Simulation summary

According to DFT (PBEsol), Br on the Te site (Br<sub>Te</sub>) in rhombohedral Sc<sub>2</sub>AsTe (space group R-3m) (1 in 7) has an electronic density of states near the Fermi level (within about 0.4 eV) of 0.464 states/eV per atom.